| Crystal | Symmetry | Case | Method | Remark | Result |
|---|---|---|---|---|---|
| reaction SiCH3* + H* → CH4* + Si* on Si/Ti-terminated Ti5Si3(0001) | - | - | optB88-vdW//rev-vdW-DF2 | not checked against measurements; the program warned about an electronic state | reaction energy E_rxn, non-interacting separate adsorbates 1.25 eV |
| isolated Mg atom on a suspended pristine GaS monolayer | - | - | rev-vdW-DF2 on r²SCAN+rVV10 geometries | the same calculation in r2SCAN+rVV10 missed its lab check; the highest hop lies on one face, not in the crossing | ΔE_TS for atom permeation, referenced to the gas-phase atom 1.28 eV |
| amorphous Ga-Zn oxide (Ga:Zn = 5:1) | - | O atom (bonded to 3 Ga at 1.82 to 1.89 Å), defect-free, quenched sample 3 | r2SCAN | such values missed their lab check; a learned potential made the glass | ¹⁷O C_Q 4.01 MHz; EFG tensor asymmetry 0.86 |
| monoclinic ZrO2 | - | silicon replacing zirconium next to silicon replacing zirconium (SiZr–SiZr), charge 0, C1 symmetry, atom: the defect's Si with the longer distance to its nearest O, with 6 O as neighbours | r2SCAN | - | on-site force constant along the stiffest axis (all other atoms fixed) 24.6 eV/Å²; second-largest eigenvalue of the single-atom Hessian (all other atoms frozen) 22.0 eV/Å²; smallest eigenvalue of the on-site force-constant matrix with all other atoms held fixed 16.3 eV/Å² |
| SiF3I on the Si-terminated ZrSi2(021) surface (axes c < a < b) | - | - | optB88-vdW//rev-vdW-DF2 | the same calculation in rev-vdW-DF2 missed its lab check | binding energy to the surface (negative if bound) -0.46 eV; formation energy ΔE_f with respect to gaseous HF, SiH4, HI and H2 -5.06 eV |
| corundum (Al2O3) | - | gallium replacing aluminum next to gallium replacing aluminum (GaAl–GaAl), charge -1, spin 1/2, about C1 symmetry | HSE06 | this charge is never the stable one | net unpaired spin on all aluminum atoms combined 0.04 electrons; net unpaired spin on all gallium atoms combined 0.44 electrons; net unpaired spin on all oxygen atoms combined 0.53 electrons |
| Ti-O bond cleavage of cluster Ti(OH)3-OTi(OH)3 (modelling TiO2) by aqueous oxalic acid | - | 3 further explicit waters, etchant at 1 mol/L, a path on which the metal first binds the new group | r²SCAN-D4/SMD//B3LYP-D4 | this method missed its lab check; no saddle was found, so a constrained structure stands in for it; includes the metal's uptake of water; the metal may hold too few waters; forms with a further bridge, which can be much lower, were left out | free energy of the second transition state (formation of the Ti–O bond) relative to the isolated reactants at 25 °C -4.3 kJ/mol |
| non-crystalline In–Ga–Zn oxide with [In]:[Ga]:[Zn] = 3:1:2 | - | In atom (bonded to 6 O; 2.75 Å from the defect) at an O vacancy holding two H (charge +2; as one H on metal and a hydroxyl; the missing O was bonded to 1 In and 2 Zn; nearest metals Zn at 1.9 Å, Zn at 2.0 Å, In at 2.1 Å, In at 3.3 Å and Ga at 3.4 Å) | LAK on r²SCAN geometries | such values missed their lab check, which had only other elements; a learned potential made the glass | C_Q (e²qQ/h) of ¹¹⁵In 368 MHz |
| clean TiN(100) slab | - | surface Ti atom (bonded to 5 N, and to Zn of the adsorbate; 0.1 Å below the adsorbate-free surface's top heavy atom) beside the adsorbed product of the step ZnEt* → Zn* + Et* (earlier: ZnEt2 dissociates at its bond to Et), coverage 0.86 per nm² | RPBE ΔSCF on r²SCAN+rVV10 geometries | its lab check passed, but had no case like this; its calibration, in a metal, may not carry over; the product may have lower forms | Ti 2p3/2 core-level binding energy (CLBE, Fermi-level reference, aligned to one measured peak) 454.78 eV |
| Ti-substituted Pbca Hf0.5Zr0.5O2 (antipolar orthorhombic), Ti/(all cations) = 12.5% | - | clamped to the polar phase's (111) plane at -2% biaxial strain, in its own lowest orientation, one quasi-random Hf14Zr14Ti4O64 cell | LDA | not checked against measurements | smallest of the three pseudocubic lattice parameters 4.896 Å; intermediate edge length of the pseudocubic cell 4.948 Å; long-axis lattice parameter of the pseudocubic cell 5.124 Å |
| cubic ZnTe | - | antimony replacing zinc (SbZn), net spin 0 μB at charge +1 and 1 μB at charge 0 | HISS | other motions may carry the capture; one vibration describes it poorly; such barriers missed their lab check, and real ones can be far lower | Marcus hole-capture barrier, q = 0 0.17 eV |
| non-crystalline In–Ga–Zn oxide with [In]:[Ga]:[Zn] = 2:3:1 | - | In atom (bonded to 5 O; 2.91 Å from the defect) at interstitial H (charge -1; as a hydroxyl; nearest metals Ga at 2.3 Å, Zn at 2.5 Å, Zn at 2.8 Å, Ga at 2.9 Å and In at 2.9 Å) | r2SCAN | not checked against measurements; a learned potential made the glass; it may ionize in a larger cell; metals trap two of the electrons, and in HSE06 such forms are almost never as stable as charge +1; without the cell's charged background, about 0.2 eV higher per unit of positive charge; with the core hole its sign may differ | initial-state contribution to the In 1s binding energy shift from the average over In atoms in the defect-free film -0.53 eV; In 1s binding energy shift in the initial-state approximation, relative to the same atom without the defect -0.17 eV |
| Pt/Ru(0001) (single adatom, 3% biaxial compression) | - | - | transition-state theory on PBEsol with r²SCAN+rVV10's prefactor | not checked against measurements | single-path hopping rate in the most favorable direction at 25 °C 4.4e+08 s⁻¹; single-path hopping rate in the most favorable direction at 100 °C 2.3e+09 s⁻¹; single-path hopping rate in the most favorable direction at 250 °C 1.5e+10 s⁻¹; single-path hopping rate in the most favorable direction at 400 °C 4.2e+10 s⁻¹ |
| α-cristobalite SiO2(101) with a single-silanol density of 4.9 nm⁻² | - | reaction O-W(NtBu)2(NMe2)* + H → O-W(NtBu)2(NMeCH2)* + H2 (hydrogen abstraction by a radical; following O-H* + W(NtBu)2(NMe2)2 → O-W(NtBu)2(NMe2)* + HNMe2; the grafted W is bonded to one O of the surface), 1.63 nm² cell | HSE06-D3(BJ)//r²SCAN+rVV10 | not checked against measurements | energy of the separated products relative to the separated reactants -0.46 eV; reaction energy from isolated reactants to adsorbed products (before desorption) -0.53 eV; desorption energy of the gas-phase product 0.07 eV |
| amorphous InGaZnO4 of low density (5.53 g/cm³) | - | In atom (with a share of the trapped electrons; neighbours O at 2.11, 2.13, 2.38 and 2.56 Å; nearest metal In at 2.81 Å; 1.45 Å from the defect) at an O vacancy with one H 2.2 Å away (charge -1; as H on metal; the missing O was bonded to 2 In and 1 Ga; the metals nearest to the vacant site are In at 1.4 Å, In at 1.9 Å, Ga at 2.9 Å, Zn at 3.0 Å and Ga at 3.1 Å) | HSE06 ΔSCF on r²SCAN geometries | not checked against measurements; a learned potential made the glass; it may ionize in a larger cell; metals trap two of the electrons, and in HSE06 such forms are almost never as stable as charge +1; without the cell's charged background, about 0.2 eV higher per unit of positive charge | In 3d core-level binding energy shift relative to the In average in the defect-free film -0.62 eV |
| bixbyite Sc2O3 | - | nickel replacing scandium (NiSc), on the 8a site with 6 O neighbours at a mean 2.12 Å | r²SCAN with HSE06 band edges | this method missed its lab check on levels | zero-phonon energy for electron capture at a centre of charge 0 3.73 eV; structural relaxation energy after a defect of charge 0 captures an electron 1.12 eV; ⟨ħω⟩ (e⁻ capture, initial q = 0) 68 meV; lower bound on the Huang–Rhys factor S for electron capture in charge state 0 16.5; classical CC-diagram barrier to nonradiative electron trapping by a defect of charge 0 1.51 eV; FWHM at room temperature of the luminescence from electron capture by a centre of charge 0 0.70 eV |
| N/NiSi(010) (coverage 3.5 atoms nm⁻², clean starting surface, Pnma cell with b shortest) | - | removal of one surface atom as Ni(g), 1.13 nm² cell | r²SCAN+rVV10 | not checked against measurements; a rebuilt layer, which a real surface needn't reach; an upper bound; the starting surface has a lower form | energy required for removal at the least strongly held site found, any ligands being taken from the surface 6.32 eV |
| clean hexagonal La2O3(0001) | - | Mo atom (in F5Mo; bonded to 5 F, and to O of the surface) of reacted MoF6 (split into F5MoO (with O from the slab, on La) and F (on La)), coverage 0.83 per nm² | r²SCAN ΔSCF on r²SCAN+rVV10 geometries | its lab check passed, but had no case like this; its calibration, in a metal, may not carry over; other products may be lower; a little less sure, as it converged slowly; functionals disagree widely; less sure for a transition metal in a compound | Mo 3d5/2 binding energy (referenced to the vacuum level of the adsorbate-free surface, calibrated to one measured line) 237.84 eV |
| a (110) superlattice of perovskite SrTiO3 and SrZrO3 | - | 3 and 1 cation planes in turn, stress-free, space group P21, pseudocubic axes a ≤ b | PBEsol | not checked against measurements; omits the quantum motion that keeps real SrTiO3 non-polar | average polar displacement of Ti along a 0.000 Å; average b-axis polar displacement of titanium atoms 0.000 Å; site-averaged Ti polar displacement δ_c 0.140 Å |
| zinc-blende ZnS | - | germanium replacing zinc (GeZn), charge +2, atom: Zn with 4 S at 2.30 to 2.46 Å, 3.9 Å from the defect | r²SCAN ΔSCF | such values missed their lab check, which had only other elements | Zn 2p binding energy shift with respect to the pristine bulk 0.88 eV; initial-state Zn 2p binding-energy shift with respect to the pristine crystal 0.89 eV; final-state relaxation contribution to the Zn 2p BE shift from the perfect-lattice value -0.01 eV |
| zinc-blende GaAs | No. 216 | arsenic vacancy next to tin replacing gallium (VAs–SnGa), charge +1, spin 1/2, about Cs symmetry, nucleus: As with 4 Ga at 2.44 to 2.48 Å, 2.48 Å from the atom with the most spin, mean of 2 alike | HSE06 | this charge is never the stable one; the sign means little, as η is near 1 | ⁷⁵As nuclear quadrupole coupling constant 17.6 MHz; asymmetry parameter of the electric-field-gradient (EFG) tensor 0.92 |
| amorphous In-Zn oxide (In:Zn = 1:2) | - | nearest metal to an H on metal at an O vacancy holding one H (charge +1) | LAK on r²SCAN geometries | such values missed their lab check; a learned potential made the glass; some sites include a lasting rearrangement of the glass | magnitude of the ⁶⁷Zn quadrupole coupling constant C_Q, averaged over 18 sites where the metal is Zn 18.9 MHz; smallest magnitude of C_Q = e²qQ/h for ⁶⁷Zn among 18 sites where the species is Zn 7.7 MHz; max abs(C_Q) of ⁶⁷Zn over 18 sites where the atom is Zn 29.6 MHz; 1σ spread in the magnitude of C_Q(⁶⁷Zn) across 18 Zn sites 6.3 MHz |
| clean Pt(111) single-crystal surface | - | ordered monolayer of the phosphonic acid C4H11O3P (R-PO(OH)2 → RPO3H* + ½ H2, R = butyl), 5 molecules per nm², 1 per cell | BEEF-vdW on rev-vdW-DF2 geometries | this kind of calculation missed its lab check; such changes were mostly too negative; includes a rearrangement of the surface | Φ_coated − Φ_uncoated -2.15 eV |
| HfSiO4 | I41/amd | Si on Hf's site next to Y on Hf's site, charge -2, spin 1/2, about C1 symmetry, nucleus: O with 2 Si at 1.65 to 1.70 Å and 1 Y at 2.39 Å, 1.7 Å from the atom with the most spin | PBEsol on HSE06 geometries | - | isotropic part of the ¹⁷O hyperfine tensor -64.5 MHz; ¹⁷O dipolar hyperfine coupling T (A∥ = a_iso + 2T) -6.99 MHz; ¹⁷O NQCC -5.43 MHz; ∫(ρ↑ − ρ↓) dV over the atom's Voronoi cell 0.045 electrons |
| bond-breaking step MoO2Cl2* → MoO2Cl* + chlorine adatom on molybdenum (110) with a preadsorbed CH3 density of 3.6 nm⁻² | - | 1.12 nm² cell | harmonic transition-state theory on RPBE//rev-vdW-DF2 | may be too fast, as any rise to the separated fragments isn't counted | lg(k_fwd/s⁻¹) at 200 °C 5.8; lg(k_fwd/s⁻¹) at 300 °C 7.0; lg(k_fwd/s⁻¹) at 400 °C 7.8 |
| non-crystalline In–Ga–Zn oxide with [In]:[Ga]:[Zn] = 5:1:6 | - | metal with a share of the trapped electrons at an O vacancy holding one H (charge -1; with two electrons trapped on metals) | r2SCAN | such values missed their lab check; a learned potential made the glass; most sites may ionize in a larger cell; most sites are probably less stable than at charge +1 | maximum magnitude of C_Q(⁷¹Ga) over 5 such Ga sites 49.0 MHz; 1σ spread in the absolute ⁷¹Ga quadrupole coupling constant C_Q across 5 sites where the atom is Ga 13.9 MHz |
| Mo on Al's site near the interface of amorphous Al2O3 on monolayer MoS2 | - | 2.0 Å into the amorphous Al2O3 from interface 1, at a site bonded to 4 O, Fermi level at the VBM of monolayer MoS2, against bcc Mo and fcc Al | r²SCAN+rVV10 | one site in one model; includes a wider rearrangement of the stack; the defect moves or rebonds away from this site; not converged with the cell's size; an unsure charge correction; not checked against measurements | formation energy of the +3 charge state 0.83 eV |
| the reaction O2* → 2 O* on Ir(211) precovered with 1.6 acac per nm² | - | 1.82 nm² cell, acac: acetylacetonate | optB88-vdW//rev-vdW-DF2 | the same calculation in rev-vdW-DF2 missed its lab check on clean surfaces' barriers; the layer has a lower arrangement that the search missed; the search may have missed a lower arrangement of the layer; no saddle was found on the path; the clean surface's cell may differ in width | gas-referenced peak energy of the proposed pathway relative to that on the bare surface 0.06 eV |
| CF2 adsorbed on AlN(0001), with three F for every four top Al atoms | - | coverage 1.00 per nm², reacted: split into C (on Al and N) and 2 × F (on Al), 2 C-F bonds opened | rev-vdW-DF2//r²SCAN+rVV10 | not checked against measurements; the slab has an unscreened polarization field; other products may be lower | ΔE_ads, reactive, from the gas phase (exothermic < 0) -4.34 eV |
| beta-Si3N4 | - | hydrogen at an interstitial site next to oxygen replacing nitrogen (H_i–O_N), on the N site with 3 Si neighbours at a mean 1.74 Å, net spin 1 μB at charge -1 and 0 μB at charge -2, in a metastable form at charge -1 | r2SCAN | one charge is never the lowest (negative U); it has rearranged away from the named sites; the pair isn't bound at some charges; this method missed its lab check | (-/2-) charge transition level above the VBM 3.38 eV; (-/2-) charge transition level below the CBM 1.60 eV |
| rock-salt MgO with 2 Sc for Mg and 1 Mg vacancy in 16 formula units | - | lowest arrangement found, stress-free, space group Fmm2 | HSE06 on r²SCAN+rVV10 geometries | not checked against measurements | computed E_gap 6.55 eV |
| zinc-blende Si0.5Ge0.5 | - | nickel replacing silicon (NiSi), an ordered alloy, charge -2, spin 1, about C3v symmetry, nucleus: Si with 4 Ge at 2.40 to 2.41 Å, 3.87 Å from the atom with the most spin, mean of 6 alike | HSE06 | - | ∫(ρ↑ − ρ↓) dV over the atom's Voronoi cell 0.028 electrons; integrated s spin density inside the atomic PAW sphere 0.003 electrons; l = 1 component of the spin population in the atom's PAW sphere 0.006 electrons; d-orbital spin population in the atom's PAW sphere 0.002 electrons |